At the DFT-r2SCAN level, rhombohedral CaB₂SiO₆ in R3̄ shows a unit-cell parameter a of 4.616 Å, a cell parameter along the c axis of 15.31 Å, a mass per unit volume of 3.275 g/cc, an average nearest-neighbour interatomic distance of 1.516 Å, a shortest bond length from Si to its first coordination sphere of 1.787 Å and a longest Si–neighbour distance in the first coordination sphere of 1.787 Å.
At the DFT-r2SCAN level, tetragonal Ga₂AlP₂As in I4̄m2 (at 2 GPa) shows a unit-cell parameter a of 3.884 Å, a cell parameter along the c axis of 16.42 Å, a mass per unit volume of 4.065 g/cc, an average nearest-neighbour interatomic distance of 2.367 Å, a shortest bond length from As to its first coordination sphere of 2.413 Å and a longest As–neighbour distance in the first coordination sphere of 2.413 Å.
At the DFT-r2SCAN level, monoclinic Sr₂N₂Cl in C2/c ((001) plane strained biaxially by -2%) shows a unit-cell parameter a of 14.36 Å, a b lattice parameter of 4.022 Å, a cell parameter along the c axis of 6.872 Å, a mass per unit volume of 4.092 g/cc, an average nearest-neighbour interatomic distance of 2.069 Å and a shortest bond length from N to its first coordination sphere of 1.312 Å.
At the DFT-r2SCAN level, hexagonal ZnMoN₂ in P6₃mc shows a unit-cell parameter a of 2.915 Å, a cell parameter along the c axis of 11.41 Å, a mass per unit volume of 7.489 g/cc, an average nearest-neighbour interatomic distance of 1.986 Å, a shortest bond length from Zn to its first coordination sphere of 1.877 Å and a longest Zn–neighbour distance in the first coordination sphere of 2.117 Å.